A free-standing 3.04 nm thick (112) film of TaP (I41md) (28 atomic layers, unlike faces with the top one Ta-terminated, 300 K, current along [1-10]) was studied in RPBE on rescaled r²SCAN geometries (remark: not checked against measurements; functionals differ widely on its moments), where its Sharvin conductance per unit width with EF shifted by -0.2 eV equals 3.80 G₀/nm, its Sharvin conductance per unit width with EF shifted by -0.1 eV equals 4.09 G₀/nm, its Sharvin conductance per unit width with EF shifted by +0.1 eV equals 3.93 G₀/nm and its Sharvin conductance per unit width with EF shifted by +0.2 eV equals 5.05 G₀/nm.

Within r2SCAN meta-GGA, an O atom (bonded to 2 In and 1 Ga; 2.61 Å from the defect) at an O vacancy with one H 4.3 Å away (charge +1; as H on metal; the missing O was bonded to 1 In and 2 Ga; the metals nearest to the vacant site are Ga at 1.9 Å, In at 2.0 Å, Ga at 2.3 Å, In at 2.9 Å and Ga at 3.5 Å) in a-InGaO (In:Ga = 1:2) (remark: such values missed their lab check; a learned potential made the glass) is found to have a ¹⁷O NMR quadrupolar coupling parameter C_Q of 4.19 MHz and an electric field gradient asymmetry parameter of 0.21.